DFT results

[r²SCAN+rVV10] anatase TiO2 supercell of 8 formula units with 2 Ti replaced by Dy and 1 O vacancy, most favorable arrangement found, P1 symmetry, no external stress, a ≤ b in the ideal anatase frame (remark: this method missed its lab check; the anatase cell is probably only metastable; the anatase cell may be better seen as another phase, as it has trigonal-prismatic sites; the anatase cell is partly reconstructed): soft-mode share of the ionic permittivity along a = 0.14
[DFT (PBEsol)] Ruddlesden-Popper-type Sr3Ti2O7, film with -0.5% equibiaxial strain in the (001) plane, I4/mmm symmetry, Ruddlesden-Popper prototype cell axes, a ≤ b (remark: the same calculation in r2SCAN+rVV10 missed its lab check; r2SCAN+rVV10 missed a lab check of how strain shifts anatase's soft mode): soft-mode share of the ionic permittivity along a = 0.22, soft-mode share of the ionic permittivity along b = 0.22